Simulation summary

Crystal, Symmetry, System, Functional, Remark, Phonon frequency f_50 at 50% of the accumulated κph [THz], Phonon mean free path Λ corresponding to a normalized cumulative thermal conductivity of 50% [nm]
beta-Ga2O3, C2/m, "Br on O's site, threefold (two octahedral Ga neighbors) O site, charge +1, no free-carrier scattering, 1e20 defects/cm³, 300 K, relaxation-time approximation", r2SCAN + T-matrix and Boltzmann transport, this method missed its lab check on dopants that give free carriers; the defect's scattering is probably a little low, 2.0, 78
MgO, Fm-3m, "interstitial As, charge -1, no free-carrier scattering, 1e20 defects/cm³, 300 K, relaxation-time approximation", PBEsol (partly with r2SCAN force constants) + T-matrix and Boltzmann transport, the same calculation in r2SCAN missed its lab check on dopants that give free carriers; the defect's scattering is probably a little low, 6.3, 16
4H-SiC, P6_3mc, "Ta-for-C substitution (Ta_C), 4H polytype, quasi-cubic (k) C site, charge +3, Ta relaxed off the site, like an interstitial beside a vacancy, no free-carrier scattering, 1e20 defects/cm³, 300 K, relaxation-time approximation", PBEsol (partly with r2SCAN force constants) + T-matrix and Boltzmann transport, "the same calculation in r2SCAN missed its lab check on dopants that give free carriers; the defect's scattering is probably a little low; from a small supercell, whose images affect the defect strongly", 2.0, 1100
c-BP, -, "H-for-P substitution (H_P), charge +2, H relaxed off the site, no free-carrier scattering, 1e20 defects/cm³, 300 K, relaxation-time approximation", PBEsol (partly with r2SCAN force constants) + T-matrix and Boltzmann transport, "the same calculation in r2SCAN missed its lab check on dopants that give free carriers; from a small supercell, whose images affect the defect strongly", 2.7, 690
zinc-blende InAs, -, "Cr-for-In substitution (Cr_In), charge +1, 2 unpaired electrons, no free-carrier scattering, 1e20 defects/cm³, 300 K, relaxation-time approximation", HSE06 (partly with r2SCAN force constants) + T-matrix and Boltzmann transport, the same calculation in r2SCAN missed its lab check on dopants that give free carriers; the defect's scattering is probably a little low; leaves out scattering by the defect's spin or reorientation, 0.98, 420
beta-Si3N4, P63/m, "K on Si's site, charge -3, K relaxed off the site, like an interstitial beside a vacancy, no free-carrier scattering, 1e20 defects/cm³, 300 K, relaxation-time approximation", r2SCAN + T-matrix and Boltzmann transport, "this method missed its lab check on dopants that give free carriers; the defect's scattering is probably a little low; this method makes the pure crystal's conductivity far too high; rough, as a distortion around the defect is nearly unstable", 2.8, 320
ZnInGaO4, R3m, "Fe on In's site, ordered model, charge +1, 4 unpaired electrons, no free-carrier scattering, 1e20 defects/cm³, 300 K, relaxation-time approximation", HSE06 (partly with r2SCAN force constants) + T-matrix and Boltzmann transport, "the same calculation in r2SCAN missed its lab check on dopants that give free carriers; the defect's scattering is probably a little low; leaves out scattering by the defect's spin or reorientation; the change in the bonds probably reaches beyond the atoms calculated; the real, disordered material conducts heat much less well", 1.7, 200
α-Al2O3, R-3c, "interstitial Mn atom (Mn_i), charge +3, 2 unpaired electrons, no free-carrier scattering, 1e20 defects/cm³, 300 K, relaxation-time approximation", PBEsol (partly with r2SCAN force constants) + T-matrix and Boltzmann transport, the same calculation in r2SCAN missed its lab check on dopants that give free carriers; the defect's scattering is probably a little low; leaves out scattering by the defect's spin or reorientation, 3.8, 64
zinc-blende AlSb, -, "La-for-Al substitution (La_Al), neutral, La relaxed off the site, like an interstitial beside a vacancy, 1e20 defects/cm³, 300 K, relaxation-time approximation", PBEsol (partly with r2SCAN force constants) + T-matrix and Boltzmann transport, the same calculation in r2SCAN missed its lab check, 0.79, 520
wurtzite ZnO, P6_3mc, "Cu-for-Zn substitution (Cu_Zn), charge +1, 2 unpaired electrons, no free-carrier scattering, 1e20 defects/cm³, 300 K, relaxation-time approximation", PBEsol (partly with r2SCAN force constants) + T-matrix and Boltzmann transport, "the same calculation in r2SCAN missed its lab check on dopants that give free carriers; the defect's scattering is probably a little low; leaves out scattering by the defect's spin or reorientation; the change in the bonds probably reaches beyond the atoms calculated; from a small supercell, whose images affect the defect strongly; sensitive to a small gap between the defect's levels", 2.0, 110
tetragonal GeO2, -, "W-for-Ge substitution (W_Ge), charge +2, no free-carrier scattering, 1e20 defects/cm³, 300 K, relaxation-time approximation", r2SCAN + T-matrix and Boltzmann transport, this method missed its lab check on dopants that give free carriers; the defect's scattering is probably a little low, 4.0, 42
zinc-blende Ge0.5Si0.5, -, "Rh-for-Ge substitution (Rh_Ge), ordered model, neutral, 1 unpaired electron, 1e20 defects/cm³, 300 K, relaxation-time approximation", PBEsol (partly with r2SCAN force constants) + T-matrix and Boltzmann transport, "the same calculation in r2SCAN missed its lab check; leaves out scattering by the defect's spin or reorientation; rough, as its electronic state depends on the k-points; the real, disordered material conducts heat much less well", 2.2, 110
wurtzite InN, -, "W-for-In substitution (W_In), charge +3, no free-carrier scattering, 1e20 defects/cm³, 300 K, relaxation-time approximation", PBEsol (partly with r2SCAN force constants) + T-matrix and Boltzmann transport, "the same calculation in r2SCAN missed its lab check on dopants that give free carriers; the defect's scattering is probably a little low; from a small supercell, whose images affect the defect strongly; the host's gap nearly or wholly closes in this functional", 1.4, 440
sphalerite ZnSe, -, "C-for-Zn substitution (C_Zn), neutral, 1e20 defects/cm³, 300 K, relaxation-time approximation", HSE06 (partly with r2SCAN force constants) + T-matrix and Boltzmann transport, "the same calculation in r2SCAN missed its lab check; from a small supercell, whose images affect the defect strongly", 1.8, 42
wurtzite GaN, P63mc, "Pd on Ga's site, neutral, 3 unpaired electrons, 1e20 defects/cm³, 300 K, relaxation-time approximation", PBEsol (partly with r2SCAN force constants) + T-matrix and Boltzmann transport, the same calculation in r2SCAN missed its lab check; leaves out scattering by the defect's spin or reorientation, 2.0, 710
zinc-blende InP, F-43m, "interstitial Cu, charge +1, no free-carrier scattering, 1e20 defects/cm³, 300 K, relaxation-time approximation", HSE06 (partly with r2SCAN force constants) + T-matrix and Boltzmann transport, "the same calculation in r2SCAN missed its lab check on dopants that give free carriers; the defect's scattering is probably a little low; rough, as it relaxed to another structure than r2SCAN's; that move may be an artifact of one k-point", 1.2, 260